Calculations on tetragonal ordered Ge0.5Sn0.5S0.5Te0.5 in P4/mmm, no. 123 with MACE-MPA-0 (machine-learned potential) yield a minimum optical phonon frequency ω_min at the Γ point (imaginary modes negative) of -135.8 cm^-1.